Calculated properties

At the DFT (PBEsol) level, Os3ScB4 (Cmcm) (r2SCAN structure, axes a < c < b) shows a ballistic conductance per area (across the (111) plane) of 0.329 ×10¹⁵ S/m².
According to DD-RSH-CAM, the Sr(Ga) defect in GaAs (remark: a lower state may be missing; a charge may not be stable; a further charge may be stable; this method missed its lab check) has a highest stable charge of 1 e.
According to ωB97X-D3(BJ), the gas-phase ligand exchange NbBr5 + Al(C2H5)3 → Nb(C2H5)Br4 + Al(C2H5)2Br has a Nb-C distance (new bond in the first product) of 2.14 Å, a Nb-C Mayer bond order (new bond in the first product) of 1.10, a Hirshfeld charge on the Nb in the first product of 0.65 e, a Al-Br distance (new bond in the second product) of 2.27 Å, a Al-Br Mayer bond order (new bond in the second product) of 1.12 and a Hirshfeld charge on the Al in the second product of 0.54 e.
At the r²SCAN + harmonic transition-state theory level, regular network O atom close to the interface of amorphous Al2O3 on amorphous InGaZn4O7 (0.7 Å into the amorphous Al2O3 from interface 1, total charge +1, reaction: O-H → H on another O, sought towards the channel's middle) (remark: one path at one site in one model; only H's modes are counted; no tunnelling; not checked against measurements) shows a kinetic isotope effect on the reverse rate, hydrogen over deuterium (at 125 °C) of 3.4 and a kinetic isotope effect on the reverse rate, hydrogen over deuterium (at 400 °C) of 2.2.
At the DD-PBE0 level, an interstitial O2 molecule in a-InGaZnO of composition In:Ga:Zn = 1:4:1 (at a site beside a void where it rests at charge 0 as a triplet O2 molecule, with O bonded to no metal, and O bonded to no metal) (remark: a learned potential made the glass; not checked against measurements, and a related check on crystals missed; one site in one model) shows an effective correlation energy U of 0.49 eV.
According to PW6B95-D3(BJ)//ωB97X-D3(BJ), the gas-phase reaction Ru(EtCp)(dmpd) + SiH(NH2)3 → RuH(dmpd) + Si(NH2)3(cyclo[C(CH2CH3)CHCHCHCH]) (second reactant: a molecular model of a hydride on nitride; surface modeled: silicon nitride; dmpd: 2,4-dimethylpentadienyl) (remark: not checked against measurements; the saddle lies below the separated products; another of the model's groups binds in the highest saddle, which may lie too low) has an activation enthalpy at 298 K (from separated reactants, singlet path) of 167.4 kJ/mol.
At the RPBE ΔSCF on r²SCAN+rVV10 geometries level, an N atom (bonded to H, N and C) of intact adsorbed benzotriazole on Mo(110), with half a layer of O in threefold hollows (2×1) (coverage 0.89 per nm²) (remark: not checked against measurements) shows a core-level N 1s binding-energy shift (relative to N bonded to H, C and N in gaseous benzotriazole, after adding the adsorbate-free surface's work function) of -1.41 eV.
According to r²SCAN-D4//ωB97X-D3(BJ), the gas-phase dissociative electron attachment e⁻ + InMe2(Me-amd) → InMe2⁻ + Me-amd (Me-amd: N,N'-dimethylacetamidinato) (remark: not checked against measurements) has a thermochemical threshold energy at 0 K of 2.22 eV.
According to RPBE//r²SCAN+rVV10, the reaction SiHCl(g) + H* → SiH2Cl* (insertion in a surface bond) at a surface C atom on H-terminated 4H-SiC(000-1) (0.98 nm² cell) (remark: not checked against measurements) has an adsorption energy before reaction (negative if bound) of 0.08 eV and a reaction energy (from the separated reactants to the product) of -1.66 eV.
According to DFT (r2SCAN), amorphous Al2O3 sandwiched between TiN(001) electrodes, with extra oxygen at an areal density of 5.2 atoms/nm² (interface 1) (remark: one small model of the interface) has an areal density of N-Al bonds from electrode to oxide of 1.7 per nm², a mean length of N-Al bonds from electrode to oxide of 2.29 Å, an areal density of Ti-O bonds from electrode to oxide of 11.2 per nm² and a mean length of Ti-O bonds from electrode to oxide of 1.83 Å.
At the ωB97M-V//ωB97X-D3(BJ) level, gaseous ReO3Cl (name: chlorotrioxorhenium) shows a Re 5d share of the extra electron's orbital in the relaxed anion of 48 %, a O 2p share of the extra electron's orbital in the relaxed anion of 37 %, a Cl 3p share of the extra electron's orbital in the relaxed anion of 7 %, a share of the extra electron's orbital in the relaxed anion that lies outside the free atoms' occupied shells of 4 % and a root-mean-square radius of the extra electron's orbital in the relaxed anion of 1.6 Å.
At the r²SCAN-D4//PBE0-D3(BJ) level, the gas-phase reaction BiCl3 + H2O → BiCl2(OH) + HCl (remark: not checked against measurements) shows a reaction enthalpy at 298 K of 55.2 kJ/mol.
According to r²SCAN+rVV10, the reaction Si2H6(g) → Si2H5* + H* (dissociative adsorption) at the two atoms of one dimer (bare Ge and bare Ge) on clean Si(001)-2x1 (2.36 nm² cell) has a zero-point correction to the activation barrier (from the adsorbed state) of -0.03 eV, a zero-point correction to the transition-state energy (relative to the separated reactants) of -0.01 eV, a zero-point correction to the adsorption energy before reaction of 0.02 eV and a zero-point correction to the reaction energy (from the separated reactants to the product) of 0.02 eV.
According to hybrid DFT (HSE06), an interstitial O2 molecule in a-InGaZnO of composition In:Ga:Zn = 2:1:3 (at a site beside a void where it rests at charge 0 as a triplet O2 molecule, with O bonded to Zn at 2.29 Å, and O bonded to In at 2.55 Å, Fermi level at the conduction band minimum, against O2 gas) (remark: a learned potential made the glass; not checked against measurements, and a related check on crystals missed; without dispersion; one site in one model) has a formation energy (charge 0) of 2.58 eV and a formation energy (charge -1) of 1.46 eV.
At the DFT (PBEsol) level, the band of the Ge-Si stretch of SiH3 bonded to Ge (2 modes per cell) at the reacting site after the step Si2H6(g) → SiH3* + SiH3* (at two bonded surface atoms (bare Ge and bare Ge)) on otherwise H-covered Si(110) (1.3 nm² cell) (remark: the product may have lower forms) shows a harmonic wavenumber (intensity-weighted mean) of 332 cm-1.
According to r²SCAN+rVV10, p-toluidine adsorbed on bare Cu(111) surface (0.88 nm² cell) has a shortest distance from the molecule's N to the surface's Cu of 2.19 Å and a net Bader charge of the adsorbed molecule of 0.04 e.
At the LAK ΔSCF on r²SCAN geometries level, an O atom (neighbours In at 2.05 Å (which has 5 O), In at 2.09 Å (6 O), In at 2.16 Å (6 O); 2.6 Å from the defect) at interstitial H (charge -1; as H on metal; nearest metals In at 1.7 Å, Ga at 2.4 Å, In at 2.6 Å, In at 3.1 Å and In at 3.2 Å) in non-crystalline InGaZnO4 (remark: not checked against measurements; a learned potential made the glass; usually not the lowest form at this charge; without the cell's charged background, about 0.2 eV higher per unit of positive charge) shows a core-level O 1s binding-energy shift (relative to its element's mean in the defect-free film) of -0.56 eV.
At the PBE0-D3(BJ)//ωB97X-D3(BJ) level, the gas-phase dissociative electron attachment e⁻ + AlH2Et → AlH2⁻ + C2H5 (remark: not checked against measurements) shows a thermochemical threshold energy at 0 K of 2.08 eV.
According to DFT (r2SCAN), the P(Si) defect in beta-Si3N4 (P6_3/m) (net spin 1 μB at charge -2 and 0 μB at charge -3) (remark: it has rearranged away from the named sites; one charge is never the lowest (negative U); such barriers missed their lab check, and real ones can be far lower) has a classical capture barrier from the configuration-coordinate curves (electron capture at charge -2) of 0.03 eV, a Marcus capture barrier (electron capture at charge -2) of 0.03 eV and a Marcus capture barrier (hole capture at charge -3) of 1.54 eV.
At the RPBE ΔSCF on r²SCAN+rVV10 geometries level, a C atom (bonded to H, 2 C and Ti; one of 5 alike) of gaseous (cyclopentadienyl)trimethoxotitanium (TiCp(OMe)3) (isolated molecule) shows a core-level C 1s binding energy (from the vacuum level, calibrated to one measured line) of 290.12 eV and a core-level C 1s binding-energy shift (relative to C bonded to 4 H in gaseous CH4) of -0.72 eV.
At the r²SCAN-D4/SMD//B3LYP-D4 with 12 explicit outer waters level, the reaction [NbOF(OH)2(H2O)2] + HF ⇌ [NbOF2(OH)(H2O)2] + H2O in aqueous solution (remark: not checked against measurements, and ωB97M-V/SMD's mean absolute error on binding constants is 1.8 log units) shows a log10 of the equilibrium constant at 25 °C of 2.8.
According to harmonic transition-state theory on rev-vdW-DF2, SiH3SiH2SiH2* → SiH3SiH2* + SiH2* on Si-terminated NiSi2(111) (remark: this method missed its lab check on barriers) has a log10 of the forward rate constant in s⁻¹ (200 °C) of 5.3, a log10 of the forward rate constant in s⁻¹ (300 °C) of 6.5, a log10 of the forward rate constant in s⁻¹ (400 °C) of 7.4 and a log10 of the backward rate constant in s⁻¹ (300 °C, per site at unit coverages) of 4.4.
At the PBE0-D3(BJ)/SMD//B3LYP-D4 level, the wet-etch reaction in which liquid water breaks the Si-Si bond of silicon modeled as a Si(SiH3)2(OH)-SiH3 cluster (no further explicit waters, etchant at 1 mol/L, direct path with no adduct) (remark: this method missed its lab check; the change with temperature is unreliable) shows a log10 of the Eyring rate per bond in s⁻¹ (80 °C, in pure water) of -10.0 and a log10 of the Eyring rate per bond in s⁻¹ (160 °C, in pure water) of -6.6.
According to PBE0-D3(BJ), gaseous Cr(C6H6)(CO)3 has a shortest Cr-C distance (centre to ligand) of 1.833 Å, a longest Cr-C distance (centre to ligand) of 2.188 Å, an intrinsic atomic orbital charge on the central Cr of 0.44 e and a Bader charge on the central Cr of 1.09 e.
According to hybrid DFT (HSE06), Zr on W's site in 2H-WS2 (P63/mmc) has a highest stable charge of 0.00 e and a lowest stable charge of -2 e.
According to optB88-vdW//rev-vdW-DF2, the reaction Mo(N(CH3)2)3* → Mo(N(CH3)2)2* + N(CH3)2* on Si-terminated hexagonal MoSi2(10-11) (remark: the same calculation in rev-vdW-DF2 missed its lab check; the saddle has no imaginary mode on a rigid slab) has an activation barrier from the adsorbed reactant of 0.06 eV.
According to r²SCAN+rVV10, an isolated slab with 6 metal-atom layers built from bulk ferroelectric Pca21 Hf0.5Zr0.5O2 in the (010) orientation (polar axis c, Hf and Zr in alternate planes, with 2 NH3 taken up on each face per 27 Å² cell) (remark: the same calculation in HSE06 missed its lab check; sensitive to the arrangement of H; the k-mesh can miss a band edge) has an ionisation energy (from the bulk band edge, mean of both faces) of 4.52 eV.
According to DFT (r2SCAN), Al2O3 (R-3c) (corundum-type structure, in uniaxial strain normal to (11-20), lateral lattice held) (remark: past the first instability in r2SCAN) has a strain energy (at 15% tensile strain) of 218.2 meV/atom, a strain energy (at 16.5% tensile strain) of 252.2 meV/atom and a strain energy (at 18% tensile strain) of 282.9 meV/atom.
According to r²SCAN+rVV10, the reaction Hf(MeCp)2Me(OMe) → C14H19HfO* + H* (by C-H scission; Hf(MeCp)2Me(OMe) = methoxo(methyl)bis(methylcyclopentadienyl)hafnium) at a full inhibitor layer of (dimethylamino)trimethylsilane (bound by SiMe3(NMe2) → SiC5H14N* + ½ H2; 1.9 per nm²) on bare Ru(0001) (1.57 nm² cell) (remark: not checked against measurements; an unconfirmed saddle; the inhibitors move aside, over an unknown barrier) has a transition-state energy (relative to the separated reactants) of -0.01 eV, an activation barrier (from the adsorbed state) of 0.67 eV and a shift of the transition-state energy by the inhibitor (inhibited less uninhibited surface, each at its best site) of 2.31 eV.
According to optB88-vdW//rev-vdW-DF2, the reaction AlCpCl* → Al(Cp)* + Cl* on Al-terminated Al3Ta(110) (remark: this method puts whole depositions too far uphill) has a reaction energy (each species adsorbed separately) of 0.36 eV.
According to DFT (r2SCAN), Na-Y co-doped wurtzite ZnO with 8.33% Na and 8.33% Y on the cation sites (stress-free, one quasi-random Zn40Na4Y4O48 cell, single domain) (remark: the same calculation in r2SCAN+rVV10 missed its lab check) has a piezoelectric constant d33 of 22.8 pm/V, a piezoelectric constant d31 of -10.3 pm/V, a piezoelectric constant d15 of -14.7 pm/V and a piezoelectric constant d33,f of a clamped film (along c) of 9.81 pm/V.
According to r²SCAN-D4//ωB97X-D3(BJ), the gas-phase dissociative ionization e⁻ + LaCl2(OiPr) → LaCl(OiPr)⁺ + Cl + 2 e⁻ (remark: not checked against measurements) has a thermochemical threshold energy at 0 K of 10.46 eV.